Simulation summary

## amorphous oxide with a metal composition of In:Ga:Zn = 1:4:1, Zn atom (with a share of the trapped electrons; neighbours O at 1.89, 1.96 and 2.49 Å; nearest metal Ga at 2.40 Å; 1.46 Å from the defect) at an O vacancy (charge 0; the missing O was bonded to 1 Ga and 2 Zn; nearest metals Zn at 1.5 Å, Ga at 1.7 Å, Zn at 1.9 Å, Ga at 3.2 Å and In at 3.6 Å)
HSE06 on r2SCAN geometries results
remark: such values missed their lab check; a learned potential made the glass; includes a lasting rearrangement of the glass
C_Q(⁶⁷Zn): 44.4 MHz
EFG asymmetry parameter η: 0.33

## (101) face of alpha-cristobalite SiO2 with 2.4 O-bound trimethylsilyl groups and 2.4 OH groups per square nanometre, F atom (bonded to Si of the surface; one of 2 alike) of reacted ClF3 (split into CH3Cl (with CH3 from the slab, with no bond to the surface), CH3F (with CH3 from the slab, with no bond to the surface) and 2 × F (on Si)), adsorbed at a surface density of 0.61 × 10¹⁴ per cm²
PBEsol ΔSCF on r2SCAN+rVV10 geometries results
remark: not checked against measurements; one of several forms of this termination; other products may be lower
F 1s binding energy shift with respect to the mean F bonded to Cl in the free ClF3 molecule (3 atoms): -2.27 eV

## cubic tungsten (Im-3m), randomly placed Ar atoms on W sites, defect-to-lattice-site ratio 3.0:100, frozen ions, orientationally averaged
PBEsol + Kubo-Greenwood results
remark: spin-orbit coupling, which is left out, would probably raise it
residual electrical resistivity: 35.2 μΩ·cm
specific residual resistivity of the defects ρ_0/c: 12 μΩ cm per % of sites

## gaseous CrO2(OH)(OtBu), name: (tert-butoxo)(hydroxo)dioxochromium
ωB97X-D3(BJ) results
zero-point energy: 4.040 eV